{"compound": "reaction RuO(PhEt)* → Ru(PhEt)* + O* on Ru(0001)", "system": "PhEt: ethylbenzene", "method": "rev-vdW-DF2", "dTS(Ru-O), breaking bond [angstrom]": 2.47, "abs(ν_imag) at the TS, rigid slab [cm⁻¹]": 91, "transition-state net Bader charge of the adsorbate [e]": -0.45, "change in forward activation energy on including zero-point energy [eV]": -0.04}